First-principles data

ordered SrHf0.5Zr0.5O3 (I4/m, tetragonal) (+0.8% biaxial strain parallel to (001)) was studied in DFT-PBEsol, where its strain perpendicular to the (001) plane equals -0.392 %.
cubic BaSnO3 (Pm-3m) (+1% uniaxial strain along [111]) was studied in vdW-DF2, where its strain energy per atom equals 0.911 meV per atom and its σ (uniaxial, tension positive) equals 1.844 GPa.
A 2D form of Al6Se5S (+2% equibiaxial in-plane strain) was studied in DFT (LDA), where its ionization potential equals 5.90 eV.
half-Heusler CoZrAs was studied in MACE-MPA-0 (machine-learned potential) (remark: without LO-TO splitting), where its highest optical phonon frequency at Γ equals 244 cm⁻¹.
Sn3CdRh2Gd2 (Cmcm, orthorhombic) was studied in PBE+U, where its length of lattice vector a equals 4.424 Å, its unit-cell parameter b equals 16.76 Å and its cell parameter along the c axis equals 9.970 Å.
Zn2HfSnO6 (R3) (+0.8% biaxial strain in the (10-10) plane) was studied in DFT-PBE, where its average volume per atom equals 12.0 A^3/atom.
AlHf6SiC4 (P-6m2, hexagonal) was studied in DFT-PBE, where its average volume per atom equals 15.0 A^3/atom.
AlSc3YN5 (Cm, monoclinic) (ε_biax = +1% in the (010) plane, all other strains zero) was studied in DFT-PBEsol, where its strain energy per atom equals 2.738 meV per atom and its ⟨σ∥⟩ (tension positive) equals 4.335 GPa.
ordered Cs0.5Rb0.5CdF3 (Fm-3m, cubic) (uniaxial strain ∥ [111]: -1%) was studied in PW91 (remark: doubtful), where its harmonic average of the effective mass of holes over crystal directions equals 1.017 m_e.
Within GW (G₀W₀@PBEsol), NiSi3P4 (I-42m) (at 4 GPa) is found to have a calculated band gap Eg of 0.51 eV.
Within PET-OMAD-S (machine-learned potential), ordered Si0.5Ge0.5 (Imm2, orthorhombic) (-1.5% biaxial strain parallel to (100)) is found to have a lowest zone-center optical phonon frequency (negative if imaginary) of 92.13 cm⁻¹.
Within DFT-PBE, a 2D form of As4P3I3 (+4% equibiaxial in-plane strain) is found to have a strain energy per atom of 11.44 meV per atom and an avg. in-plane σ2D (tension > 0) of 1.230 N/m.
Within DFT-PBEsol, Ge2Si5C (Pmm2, orthorhombic) (+5.4% [010]/[001] shear strain) is found to have a mean distance to the closest neighbouring atom of 2.156 Å, a shortest center-to-vertex distance in the Si coordination polyhedron of 1.910 Å and a maximum first-shell bond length around silicon of 2.458 Å.
Within AM05, CrNb4N5 (R-3m, rhombohedral) (remark: doubtful: it includes the strain energy of another functional's geometry) is found to have a heat of formation of -1.14 eV/atom.
Within EAM (force field), Ni2Pt3Fe (P2/m, monoclinic) (-0.8% biaxial strain parallel to (001)) is found to have an average volume per atom of 12.6 A^3/atom.
Ba2MnFeO6 (P4/mmm) (-1.6% uniaxial strain along [100]) was studied in PET-OMat-S (machine-learned potential), where its average volume per atom equals 12.9 A^3/atom.
Within DFT-PBE, HgPb3Se4 (R-3m, rhombohedral) is found to have an average electron effective mass of 0.20 m_e.
Within DFT-PBE, a 2D form of BiHfCl (+3% equibiaxial in-plane strain) (remark: doubtful) is found to have a strain energy per atom of 16.22 meV per atom.
ordered AlP0.5As0.25Sb0.25 (Pmm2, orthorhombic) (uniaxial strain ∥ [010]: +2%) was studied in DFT (LDA), where its strain energy per atom equals 2.989 meV per atom and its σ (uniaxial, tension positive) equals 2.114 GPa.
K3TaNb2O9 (Cm) was studied in DFT-PBEsol, where its average electron effective mass equals 0.51 m_e.
CdFeCr4S8 (F-43m) was studied in DFT-PBE (remark: not the ground state; doubtful: it includes the strain energy of another functional's geometry), where its heat of formation equals -0.63 eV/atom.
Within PET-OMAD-S (machine-learned potential), ordered Ga0.5Al0.5P0.5Sb0.5 (Pmm2, orthorhombic) is found to have a heat of formation of -0.24 eV/atom.
Within DFT-PBE, CrTa2N3 (P-6, hexagonal) is found to have a magnetization M of 0.20 μ_B/atom.
ordered Si0.5Sn0.5 (F-43m, cubic) was studied in GW (G₀W₀@PBE), where its calculated smallest direct gap equals 1.252 eV.